With HSE06, we obtain for a (10-11)-oriented slab of Ir3Sn4 (about 7 Å thick, with Pb for the outermost Sn) (remark: doubtful) a near-Fermi-level density of states (DOS, window half-width ≈ 0.2 eV) of 0.396 states/eV per atom.
Calculations on a (010)-oriented surface of Au6In2Sn in No. 12 (8.0 Å film) with WC (remark: doubtful) yield a near-Fermi-level density of states (DOS, window half-width ≈ 0.2 eV) of 0.330 states/eV per atom.
Calculations on a (11-20)-oriented surface of CoNi2Zn in No. 166 (3.8 Å film) with PBEsol yield a near-Fermi-level density of states (DOS, window half-width ≈ 0.2 eV) of 1.285 states/eV per atom, a DOS spin polarization near EF of -69.17 % and a maximum atom-resolved spin moment of 1.947 Bohr magnetons.
Calculations on a (10-10)-oriented surface of Mg5Bi in No. 155 (6.4 Å film) with r2SCAN+D3(BJ)-ATM (remark: doubtful) yield a near-Fermi-level density of states (DOS, window half-width ≈ 0.2 eV) of 0.356 states/eV per atom.
With MS-B86bl, we obtain for a (111)-oriented slab of Sr2Rh (about 8 Å thick) a near-Fermi-level density of states (DOS, window half-width ≈ 0.2 eV) of 1.003 states/eV per atom.
Calculations on a (010)-oriented surface of Ag3SiTe4 in No. 31 (7.6 Å film) with r2SCAN yield a near-Fermi-level density of states (DOS, window half-width ≈ 0.2 eV) of 0.324 states/eV per atom.
With vdW-DF-C09, we obtain for CaLa2P in R-3m a near-Fermi-level density of states (DOS, window half-width ≈ 0.2 eV) of 1.289 states/eV per atom and a ⟨vF⟩ of 2.090 10⁵ m/s.
With PBEsol, we obtain for a (010) film of Co2Pt2NiAl (about 7 Å thick (on the ordered crystal's own axes), with Ru for the outermost Al) a near-Fermi-level density of states (DOS, window half-width ≈ 0.2 eV) of 1.368 states/eV per atom, a DOS spin polarization near EF of -47.21 % and a maximum atom-resolved spin moment of 1.847 Bohr magnetons.
Calculations on a (11-20)-oriented slab of MgSc2Au4In (about 12 Å thick ({110} on the underlying cubic axes)) with HSE06 yield a near-Fermi-level density of states (DOS, window half-width ≈ 0.2 eV) of 0.405 states/eV per atom.
Calculations on a (110) film of Cs2Rh2NiS4 (about 8 Å thick (on the ordered crystal's own axes), with Te for the outermost S) with r2SCAN yield a near-Fermi-level density of states (DOS, window half-width ≈ 0.2 eV) of 0.408 states/eV per atom, a DOS spin polarization near EF of 30.12 % and a maximum atom-resolved spin moment of 0.599 Bohr magnetons.
Calculations on a (010)-oriented surface of TaNb2Mo3 in No. 65 (9.2 Å film) with r2SCAN+rVV10 yield a near-Fermi-level density of states (DOS, window half-width ≈ 0.2 eV) of 0.723 states/eV per atom.
Calculations on LaRh2NiGa4 in No. 166 with HSE06 yield a near-Fermi-level density of states (DOS, window half-width ≈ 0.2 eV) of 0.345 states/eV per atom.
Calculations on a (010)-oriented surface of W4Mo4Cr in No. 69 (18.7 Å film) with SG4 yield a near-Fermi-level density of states (DOS, window half-width ≈ 0.2 eV) of 0.675 states/eV per atom.
With HSE06, we obtain for a (100)-oriented surface of MgZn2Al2 in No. 139 (5.8 Å film) (remark: doubtful) a near-Fermi-level density of states (DOS, window half-width ≈ 0.2 eV) of 0.392 states/eV per atom.
With LDA, we obtain for the (001) surface of Zr2O in P42/mnm (8.1 Å film) a near-Fermi-level density of states (DOS, window half-width ≈ 0.2 eV) of 0.888 states/eV per atom.
Calculations on a (110)-oriented surface of Sc3AgIn2 in No. 123 (4.7 Å film) with HSE06 yield a near-Fermi-level density of states (DOS, window half-width ≈ 0.2 eV) of 0.843 states/eV per atom.
With r2SCAN, we obtain for a (11-20)-oriented surface of Ru5Rh in No. 187 (6.7 Å film) a near-Fermi-level density of states (DOS, window half-width ≈ 0.2 eV) of 1.300 states/eV per atom.
Calculations on a (11-20)-oriented surface of LaIrNi2 in No. 160 (8.4 Å film) with HSE06 yield a near-Fermi-level density of states (DOS, window half-width ≈ 0.2 eV) of 0.480 states/eV per atom.
With LDA, we obtain for the (11-20) surface of Sc2SbS in R-3m (9.5 Å film) a near-Fermi-level density of states (DOS, window half-width ≈ 0.2 eV) of 0.487 states/eV per atom.
With TM, we obtain for a (100)-oriented surface of Zr2TaSi2 in No. 127 (10.2 Å film) a near-Fermi-level density of states (DOS, window half-width ≈ 0.2 eV) of 0.890 states/eV per atom.
With r2SCAN+rVV10, we obtain for Sc3GaO in P63/mmc a near-Fermi-level density of states (DOS, window half-width ≈ 0.2 eV) of 0.991 states/eV per atom.
With r2SCAN, we obtain for a (110)-oriented surface of CrAl in No. 74 (8.6 Å film) (remark: doubtful) a near-Fermi-level density of states (DOS, window half-width ≈ 0.2 eV) of 0.570 states/eV per atom, a DOS spin polarization near EF of 6.31 % and a maximum atom-resolved spin moment of 3.330 Bohr magnetons.
With SG4, we obtain for a (001)-oriented surface of Ti3Rh2Pt2 in No. 12 (6.3 Å film) a near-Fermi-level density of states (DOS, window half-width ≈ 0.2 eV) of 0.812 states/eV per atom.
Calculations on MnPtCuAl in F-43m with LDA yield a near-Fermi-level density of states (DOS, window half-width ≈ 0.2 eV) of 0.511 states/eV per atom, a ⟨vF⟩ of 4.878 10⁵ m/s, a DOS spin polarization near EF of -25.12 % and a maximum atom-resolved spin moment of 3.233 Bohr magnetons.
Calculations on CaCuO2 in No. 65 with r2SCAN yield a near-Fermi-level density of states (DOS, window half-width ≈ 0.2 eV) of 0.216 states/eV per atom.
Calculations on a (100)-oriented surface of Y2RuF2 in No. 139 (12.2 Å film) with r2SCAN (remark: doubtful) yield a near-Fermi-level density of states (DOS, window half-width ≈ 0.2 eV) of 0.168 states/eV per atom.
Calculations on a (100)-oriented surface of CrB-type YGe (10.6 Å film) with HSE06 yield a near-Fermi-level density of states (DOS, window half-width ≈ 0.2 eV) of 0.523 states/eV per atom.
Calculations on a (100)-oriented surface of BaPd2Ag4 in No. 139 (3.5 Å film) with LDA yield a near-Fermi-level density of states (DOS, window half-width ≈ 0.2 eV) of 0.766 states/eV per atom.
Calculations on a (010)-oriented surface of NiSbAs in No. 31 (9.8 Å film) with HSE03+SOC yield a near-Fermi-level density of states (DOS, window half-width ≈ 0.2 eV) of 0.227 states/eV per atom.
Calculations on the (11-20) surface of Ag2CuAl2 in R3m (7.1 Å film) with HISS yield a near-Fermi-level density of states (DOS, window half-width ≈ 0.2 eV) of 0.279 states/eV per atom.
Calculations on a (101)-oriented surface of Sc2RuZn2 in No. 139 (12.6 Å film) with HSE12s (remark: doubtful) yield a near-Fermi-level density of states (DOS, window half-width ≈ 0.2 eV) of 0.332 states/eV per atom.
Calculations on SrZnGa in No. 194 with r2SCAN yield a near-Fermi-level density of states (DOS, window half-width ≈ 0.2 eV) of 0.763 states/eV per atom.